Within HSE06, H interstitial near the HfSiO₄–Si(001) interface (0.2 Å into the amorphous HfSiO4 from interface 2, the lower (001) face of Si against HfSiO4, bonded to 2 Si at charge +1, bonded to 1 Si at charge -1) (remark: one site in one model; this method missed its lab check) is found to have a thermodynamic charge-state transition energy (0/-1) measured from the valence band top of amorphous HfSiO₄ of 4.04 eV and a (0/-1) charge transition level below the CBM of amorphous HfSiO₄ of 1.86 eV.